Computed values

a model fitted to full electron-phonon transport (PBEsol, on bands fitted to HSE06's) predicts that MgZnS2 in P-4m2 has a best power factor with electrons, as a mean over directions, by a model fitted to full matrix elements of 3.7 μW/(cm K²).
r2SCAN+DMFT at 600 K with a fixed double counting, paramagnetic, with an assumed rate for phonons predicts that orthorhombic Co6Fe5Ge in Immm has a resistivity at 600 K by DMFT of 128.3 μΩ cm and a paramagnet's Seebeck coefficient at 600 K by DMFT of -15 μV/K.